Calculated properties

When MgLa2O4 (space group Cmce) is calculated with DD-PBE0, the theoretical minimum direct band gap is 5.375 eV.
When AgAlTe2 (space group I-42d) (+1.6% biaxial strain in the (110) plane) is calculated with PBEsol, the theoretical minimum direct band gap is 1.037 eV. As measured, unstrained AgAlTe2 (I-42d) has a band gap of 2.27 eV.
When tetragonal GaCu2BS4 (space group I-4) ([100] axis strained uniaxially by +4.5%) is calculated with HSE06, the theoretical minimum direct band gap is 2.955 eV, the strain energy is 8.932 meV atom⁻¹ and the σ (uniaxial, tension positive) is 3.937 GPa.
When rutile germanium oxide is calculated with TASK, the theoretical minimum direct band gap is 3.134 eV. In the lab, it shows a band gap of 4.6 eV (rutile).